At the LAK ΔSCF on r2SCAN geometries level, an In atom (with a share of the trapped electrons; neighbours O at 2.11, 2.20, 2.27 and 2.41 Å; nearest metal In at 2.93 Å; 3.32 Å from the defect) at interstitial H (charge -1; as a hydroxyl; nearest metals Ga at 2.5 Å, In at 2.6 Å, Ga at 2.8 Å, In at 3.2 Å and In at 3.3 Å) in amorphous indium gallium oxide with an atomic In:Ga ratio of 1:1 (remark: not checked against measurements; a learned potential made the glass; metals trap two of the electrons, and in HSE06 such forms are almost never as stable as charge +1; without the cell's charged background, about 0.2 eV higher per unit of positive charge) shows an indium 3d core-level binding energy minus its mean value in the film without defects of -0.30 eV.
According to LAK ΔSCF on r2SCAN geometries, an In atom (neighbours O at 2.11, 2.13, 2.16, 2.19 and 2.21 Å; nearest metal Zn at 3.17 Å; 2.5 Å from the defect) at interstitial H (charge +1; as a hydroxyl; nearest metals Zn at 2.5 Å, In at 2.5 Å, Ga at 2.6 Å, Zn at 2.7 Å and Zn at 3.0 Å) in amorphous In-Ga-Zn oxide (In:Ga:Zn = 5:1:6) (remark: not checked against measurements; a learned potential made the glass; includes a lasting rearrangement of the glass; without the cell's charged background, about 0.2 eV higher per unit of positive charge) has an indium 3d core-level binding energy minus its mean value in the film without defects of 0.57 eV.
According to r2SCAN ΔSCF, an In atom (with a share of the trapped electrons; neighbours O at 2.14, 2.17, 2.19 and 2.36 Å; nearest metal Zn at 2.94 Å; 1.86 Å from the defect) at an O vacancy (charge 0; the missing O was bonded to 1 In and 3 Zn; nearest metals Zn at 1.6 Å, Zn at 1.8 Å, In at 1.9 Å, Zn at 3.1 Å and Zn at 3.2 Å) in amorphous indium zinc oxide with an atomic In:Zn ratio of 1:3 (remark: not checked against measurements; a learned potential made the glass; it may ionize in a larger cell) has an indium 3d core-level binding energy minus its mean value in the film without defects of -0.50 eV.
At the r2SCAN ΔSCF level, a metal with a share of the trapped electrons at an O vacancy holding one H (charge -1; with two electrons trapped on metals) in amorphous InGaZnO4 of low density (5.24 g/cm³) (remark: not checked against measurements; a learned potential made the glass; without the cell's charged background, about 0.2 eV higher per unit of positive charge; some sites may ionize in a larger cell; some sites include a lasting rearrangement of the glass; most sites are probably less stable than at charge +1) shows an average In 3d binding energy shift for 23 sites occupied by In, with respect to the In average in the defect-free film of -0.44 eV, a lowest In 3d binding energy shift among 23 In sites with respect to the In average in the defect-free film of -1.25 eV, a maximum ΔE_B(In 3d) over 23 In-occupied sites, referenced to the mean for In in the defect-free film of 0.39 eV, a mean shift in In 3d core-electron binding energy (ΔCEBE) across the 12 sites whose first coordination shell is 3 O, measured from the In average in the defect-free film of -0.38 eV and a mean shift in In 3d core-electron binding energy (ΔCEBE) across the 9 sites whose first coordination shell is 4 O, measured from the In average in the defect-free film of -0.61 eV.
According to HSE06 ΔSCF on r2SCAN geometries, an In atom (neighbours O at 2.11, 2.21, 2.22, 2.23, 2.45 and 2.51 Å; H at 1.92 Å; nearest metal In at 3.33 Å; 1.92 Å from the defect) at an O vacancy holding one H (charge -1; as H on metal; the missing O was bonded to 3 In; nearest metals In at 1.8 Å, In at 1.9 Å, In at 2.2 Å, In at 3.5 Å and In at 3.5 Å) in In2O3 (amorphous) (remark: not checked against measurements; a learned potential made the glass; it may ionize in a larger cell; metals trap two of the electrons, and in HSE06 such forms are almost never as stable as charge +1; without the cell's charged background, about 0.2 eV higher per unit of positive charge) has an indium 3d core-level binding energy minus its mean value in the film without defects of -0.06 eV.
At the HSE06 ΔSCF on r2SCAN geometries level, an In atom (neighbours O at 2.06, 2.10, 2.11, 2.12 and 2.29 Å; nearest metal Ga at 3.06 Å; 2.41 Å from the defect) at an O vacancy (charge +2; the missing O was bonded to 3 In and 1 Zn; nearest metals In at 2.4 Å, In at 2.5 Å, In at 2.6 Å, Zn at 2.8 Å and In at 3.5 Å) in a-In–Ga–Zn–O with cation ratio In:Ga:Zn = 3:1:2 (remark: not checked against measurements; a learned potential made the glass; without the cell's charged background, about 0.2 eV higher per unit of positive charge) shows an indium 3d core-level binding energy minus its mean value in the film without defects of -0.01 eV.
At the HSE06 ΔSCF on r2SCAN geometries level, the nearest metal to an H on metal at an O vacancy holding two H (charge +2) in a-In–Ga–Zn–O with cation ratio In:Ga:Zn = 10:1:1 (remark: not checked against measurements; a learned potential made the glass; without the cell's charged background, about 0.2 eV higher per unit of positive charge) shows an average In 3d binding energy shift for 4 sites occupied by In, with respect to the In average in the defect-free film of 0.34 eV, a lowest In 3d binding energy shift among 4 In sites with respect to the In average in the defect-free film of 0.21 eV and a maximum ΔE_B(In 3d) over 4 In-occupied sites, referenced to the mean for In in the defect-free film of 0.69 eV.
At the r2SCAN ΔSCF level, an In atom (neighbours O at 2.07, 2.14, 2.23, 2.25 and 2.30 Å; H at 1.77 Å; nearest metal In at 3.00 Å; 1.77 Å from the defect) at interstitial H (charge -1; as H on metal; nearest metals In at 1.8 Å, In at 2.2 Å, In at 2.5 Å, In at 3.0 Å and In at 3.1 Å) in amorphous In-Ga oxide (In:Ga = 3:1) (remark: not checked against measurements; a learned potential made the glass; usually not the lowest form at this charge; without the cell's charged background, about 0.2 eV higher per unit of positive charge) shows an indium 3d core-level binding energy minus its mean value in the film without defects of -0.52 eV.
According to HSE06 ΔSCF on r2SCAN geometries, a random atom in a-In–Ga–Zn–O with cation ratio In:Ga:Zn = 1:3:2 (defect-free) (remark: not checked against measurements; a learned potential made the glass) has an In 3d chemical shift with respect to the average In 3d binding energy in the defect-free film, highest of 12 sites of 0.17 eV, a 1σ width of the In 3d core-level shift (CLS) distribution for 12 sites of 0.23 eV, a mean shift in In 3d core-electron binding energy (ΔCEBE) across the 6 sites whose first coordination shell is 5 O, measured from the In average in the defect-free film of -0.13 eV, a mean shift in In 3d core-electron binding energy (ΔCEBE) across the 5 sites whose first coordination shell is 6 O, measured from the In average in the defect-free film of -0.29 eV, an O 1s XPS binding-energy shift from the element's mean in the defect-free film (48-site average) of 0.00 eV and a XPS binding-energy shift of O 1s from the oxygen average in the defect-free film (lowest value among 48 sites) of -0.88 eV.
At the HSE06 ΔSCF on r2SCAN geometries level, an In atom (neighbours O at 2.13, 2.17, 2.18, 2.23, 2.24 and 2.30 Å; nearest metal In at 3.17 Å) in amorphous In-Ga-Zn oxide (In:Ga:Zn = 4:1:1) (defect-free, quenched sample 2) (remark: not checked against measurements; a learned potential made the glass) shows an indium 3d core-level binding energy minus its mean value in the film without defects of 0.02 eV.
According to LAK ΔSCF on r2SCAN geometries, an In atom (neighbours O at 2.11, 2.14, 2.21, 2.25 and 2.27 Å; H at 2.00 Å; nearest metal Ga at 3.19 Å; 2.0 Å from the defect) at interstitial H (charge -1; as H on metal; nearest metals In at 2.0 Å, In at 2.1 Å, In at 2.3 Å, Zn at 2.8 Å and Ga at 3.4 Å) in a-In–Ga–Zn–O with cation ratio In:Ga:Zn = 5:1:3 (remark: not checked against measurements; a learned potential made the glass; usually not the lowest form at this charge; without the cell's charged background, about 0.2 eV higher per unit of positive charge) has an indium 3d core-level binding energy minus its mean value in the film without defects of 0.02 eV.
At the LAK ΔSCF on r2SCAN geometries level, an In atom (with a share of the trapped electrons; neighbours O at 2.11, 2.20, 2.23, 2.37 and 2.41 Å; nearest metal Ga at 2.87 Å; 1.83 Å from the defect) at an O vacancy (charge 0; the missing O was bonded to 1 In, 1 Ga and 1 Zn; nearest metals Ga at 1.4 Å, In at 1.8 Å, Zn at 2.0 Å, In at 3.6 Å and In at 3.8 Å) in a-In–Ga–Zn–O with cation ratio In:Ga:Zn = 2:1:1 (remark: not checked against measurements; a learned potential made the glass) shows an indium 3d core-level binding energy minus its mean value in the film without defects of -0.47 eV.
At the HSE06 ΔSCF on r2SCAN geometries level, an In atom (neighbours O at 2.16, 2.17, 2.23, 2.25 and 2.34 Å; H at 1.84 Å; nearest metal Ga at 3.19 Å; 1.84 Å from the defect) at interstitial H (charge -1; as H on metal; nearest metals In at 1.8 Å, In at 1.9 Å, Ga at 2.7 Å, Ga at 3.2 Å and In at 3.4 Å) in a-In–Ga–Zn–O with cation ratio In:Ga:Zn = 2:2:1 (remark: not checked against measurements; a learned potential made the glass; usually not the lowest form at this charge; without the cell's charged background, about 0.2 eV higher per unit of positive charge) shows an indium 3d core-level binding energy minus its mean value in the film without defects of -0.39 eV.
According to r2SCAN ΔSCF, an In atom (neighbours O at 2.14, 2.16, 2.17 and 2.27 Å; H at 1.79 Å; nearest metal Ga at 2.98 Å; 1.79 Å from the defect) at an O vacancy holding two H (charge +2; as one H on metal and a hydroxyl; the missing O was bonded to 2 In and 1 Zn; nearest metals In at 1.9 Å, Zn at 2.3 Å, In at 2.6 Å, Ga at 2.9 Å and Ga at 3.3 Å) in a-In–Ga–Zn–O with cation ratio In:Ga:Zn = 3:2:1 (remark: not checked against measurements; a learned potential made the glass; without the cell's charged background, about 0.2 eV higher per unit of positive charge) has an indium 3d core-level binding energy minus its mean value in the film without defects of 0.59 eV.
According to HSE06 ΔSCF on r2SCAN geometries, an In atom (neighbours O at 2.05, 2.07, 2.17, 2.27 and 2.42 Å; nearest metal Zn at 3.10 Å; 3.54 Å from the defect) at an O vacancy (charge +2; the missing O was bonded to 1 In, 1 Ga and 2 Zn; nearest metals Zn at 1.8 Å, In at 2.3 Å, Zn at 2.5 Å, Zn at 3.0 Å and Ga at 3.1 Å) in a-In–Ga–Zn–O with cation ratio In:Ga:Zn = 1:1:2 (remark: not checked against measurements; a learned potential made the glass; includes a lasting rearrangement of the glass; without the cell's charged background, about 0.2 eV higher per unit of positive charge) has an indium 3d core-level binding energy minus its mean value in the film without defects of 0.25 eV.
According to r2SCAN ΔSCF, an In atom (neighbours O at 2.03, 2.12, 2.18 and 2.24 Å; H at 1.86 Å; nearest metal Zn at 2.83 Å; 1.86 Å from the defect) at an O vacancy holding one H (charge +1; as H on metal; the missing O was bonded to 4 In; nearest metals In at 1.9 Å, In at 2.2 Å, In at 2.5 Å, Zn at 2.9 Å and In at 2.9 Å) in amorphous indium zinc oxide with an atomic In:Zn ratio of 1:2 (remark: not checked against measurements; a learned potential made the glass; without the cell's charged background, about 0.2 eV higher per unit of positive charge) has an indium 3d core-level binding energy minus its mean value in the film without defects of 0.15 eV.
At the PBEsol ΔSCF on HSE06 geometries level, an In atom (bonded to 5 O at 2.04 to 2.47 Å and 1 F at 2.19 Å; bonded to the added F; at the interface) at an O vacancy with added 2 F (charge 0; 2.0 Å into the amorphous InGaZnO4 from the interface) in a stack of bilayer model 2 of a-SiO2 on top of a-InGaZnO4 (remark: atoms' shifts narrowly missed their lab check; one small model of the interface) shows an E_B(In 3d, with defect) − E_B(In 3d, same atom without defect) of 0.43 eV, a ΔE_B^initial(In 3d) vs. the same atom without the defect of 0.38 eV and an In 3d chemical shift due to final-state effects, relative to the same atom in the defect-free system of 0.05 eV.
According to HSE06 ΔSCF on r2SCAN geometries, an In atom (with a share of the trapped electrons; neighbours O at 2.04, 2.15, 2.29 and 2.29 Å; nearest metal Zn at 2.96 Å; 1.92 Å from the defect) at an O vacancy (charge 0; the missing O was bonded to 4 In; nearest metals In at 1.9 Å, In at 2.1 Å, In at 2.2 Å, In at 2.4 Å and Zn at 3.5 Å) in amorphous indium zinc oxide with an atomic In:Zn ratio of 1:1 (remark: not checked against measurements; a learned potential made the glass; it may ionize in a larger cell) has an indium 3d core-level binding energy minus its mean value in the film without defects of -0.78 eV.
According to LAK ΔSCF on r2SCAN geometries, an In atom (neighbours O at 2.05, 2.16, 2.23, 2.28, 2.29, 2.33 and 2.56 Å; nearest metal Ga at 3.03 Å) in amorphous indium gallium oxide with an atomic In:Ga ratio of 1:2 (pristine structure from quench run 1) (remark: not checked against measurements; a learned potential made the glass) has an indium 3d core-level binding energy minus its mean value in the film without defects of -0.11 eV.
According to r2SCAN ΔSCF, an In atom (with a share of the trapped electrons; neighbours O at 2.09, 2.18, 2.24 and 2.38 Å; nearest metal In at 2.80 Å; 2.05 Å from the defect) at an O vacancy holding one H (charge -1; as H on metal; the missing O was bonded to 3 In; nearest metals In at 2.1 Å, In at 2.1 Å, In at 2.3 Å, In at 3.5 Å and Zn at 3.5 Å) in amorphous In-Zn oxide (In:Zn = 1:5) (remark: not checked against measurements; a learned potential made the glass; it may ionize in a larger cell; metals trap two of the electrons, and in HSE06 such forms are almost never as stable as charge +1; without the cell's charged background, about 0.2 eV higher per unit of positive charge) has an indium 3d core-level binding energy minus its mean value in the film without defects of -0.56 eV.
At the LAK ΔSCF on r2SCAN geometries level, an In atom (with a share of the trapped electrons; neighbours O at 2.11, 2.12, 2.17 and 2.20 Å; nearest metal Zn at 2.60 Å; 2.17 Å from the defect) at an O vacancy holding one H (charge -1; as H on metal; the missing O was bonded to 1 In, 1 Ga and 2 Zn; nearest metals Zn at 1.6 Å, In at 2.0 Å, In at 2.2 Å, Zn at 2.3 Å and Ga at 3.0 Å) in amorphous In-Ga-Zn oxide (In:Ga:Zn = 4:2:3) (remark: not checked against measurements; a learned potential made the glass; it may ionize in a larger cell; metals trap two of the electrons, and in HSE06 such forms are almost never as stable as charge +1; without the cell's charged background, about 0.2 eV higher per unit of positive charge) shows an indium 3d core-level binding energy minus its mean value in the film without defects of -0.10 eV.
At the r2SCAN ΔSCF level, an In atom (neighbours O at 2.07, 2.12, 2.23 and 2.31 Å; H at 1.83 Å; nearest metal Zn at 3.17 Å; 1.83 Å from the defect) at an O vacancy holding one H (charge +1; as H on metal; the missing O was bonded to 3 In; nearest metals In at 2.1 Å, In at 2.1 Å, In at 2.6 Å, In at 3.3 Å and Zn at 3.5 Å) in amorphous In-Ga-Zn oxide (In:Ga:Zn = 2:1:2) (remark: not checked against measurements; a learned potential made the glass; without the cell's charged background, about 0.2 eV higher per unit of positive charge) shows an indium 3d core-level binding energy minus its mean value in the film without defects of 0.16 eV.
At the r2SCAN ΔSCF on HSE06 geometries level, an In atom (bonded to 5 O at 2.12 to 2.35 Å and 1 N at 2.26 Å; bonded to the added N; 1.0 Å into the amorphous InGaZnO4 from the interface) at an O vacancy with added NH (charge +2; 1.4 Å into the amorphous InGaZnO4 from the interface) in a stack of Al2O3 on InGaZnO4 (both amorphous) (remark: atoms' shifts narrowly missed their lab check; one small model of the interface; includes a wider rearrangement of the stack; the passivant doesn't stay bonded at the defect) shows an E_B(In 3d, with defect) − E_B(In 3d, same atom without defect) of 0.25 eV.
According to HSE06 ΔSCF on r2SCAN geometries, an In atom (with a share of the trapped electrons; neighbours O at 2.12, 2.15, 2.22 and 2.23 Å; nearest metal In at 3.11 Å; 2.85 Å from the defect) at interstitial H (charge -1; as a hydroxyl; nearest metals In at 2.6 Å, In at 2.7 Å, In at 2.8 Å, In at 2.9 Å and In at 2.9 Å) in amorphous indium zinc oxide with an atomic In:Zn ratio of 5:1 (remark: not checked against measurements; a learned potential made the glass; it may ionize in a larger cell; metals trap two of the electrons, and in HSE06 such forms are almost never as stable as charge +1; includes a lasting rearrangement of the glass; without the cell's charged background, about 0.2 eV higher per unit of positive charge) has an indium 3d core-level binding energy minus its mean value in the film without defects of -0.73 eV.